Pd2GeSi (Pmn21), (100) surface, 5.2 Å film by DFT (PBEsol) -> surface energy per unit area 1.39 J/m^2
trigonal ordered Cd0.5Hg0.5Te (11-20) surface (P3m1), thickness t = 9.2 Å by optB86b-vdW (remark: doubtful: it includes the strain energy of another functional's geometry) -> surface energy per unit area 0.27 J/m^2
trigonal CSi3 (11-20) surface (P3m1), thickness t = 6.7 Å by MACE-MPA-0 (machine-learned potential) -> surface energy per unit area 0.91 J/m^2
hexagonal CuAl (11-20) surface (P-6m2), thickness t = 6.9 Å by vdW-DF-cx (remark: doubtful: it includes the strain energy of another functional's geometry) -> surface energy per unit area 1.57 J/m^2
β-HgS (110) surface (F-43m), thickness t = 10.4 Å by DFT (PBEsol) -> surface energy per unit area 0.25 J/m^2
D023 Al3Zr (100) surface (I4/mmm), thickness t = 6.0 Å by EAM (force field) -> surface energy per unit area 1.03 J/m^2
D019 Co3W (0001) surface (P63/mmc), thickness t = 4.1 Å by PET-OMat-S (machine-learned potential) -> surface energy per unit area 2.54 J/m^2
Pt (001) surface, thickness t = 7.9 Å by DFT (PBE) -> surface energy per unit area 1.84 J/m^2 [observed: Pt (Fm-3m): mean surface energy = 2.28 J/m² (polycrystal)]